When IrO3 (iridium trioxide) (space group P6_322) is calculated with DFT (r2SCAN), the crystallographic density Dx is 9.54 g/cm^3, the decomposition energy ΔEd (compound minus competing phases) is 106 meV/atom, the crystal binding energy relative to isolated atoms is 4.52 eV atom⁻¹ and the electronic DOS g(EF) is 0.63 per eV per atom. We ran hybrid DFT (HSE06) on Na2O (space group Fm-3m) and found that its theoretical energy band gap is 3.50 eV.